First-principles data

polar orthorhombic (Pca21) ZrO2, (001) film at -3% biaxial strain, uniform polarization reversal through the tetragonal structure | DFT (PBEsol) (remark: not checked against measurements) | switching barrier: 44.8 meV per formula unit | spontaneous polarization (half the charge switched along c): 64.4 μC/cm²